DFT results

| formula | case | theory | remark | integrated IR absorption intensity per cell, summed over both in-plane polarisations [km/mol] |
|---|---|---|---|---|
| α-cristobalite SiO2(101) with a single-silanol density of 4.9 nm⁻² | band of the O-H stretch of hydrogen-bonded OH bonded to Si (one mode per cell) at the reacting site before the step O-HfCl3* + H2Se → O-HfCl2(SeH)* + HCl (earlier: HfCl4 binds at O-H and loses Cl as HCl), 1.6 nm² surface cell | DFT-PBEsol | not checked against measurements; rough, from few k-points | 770 |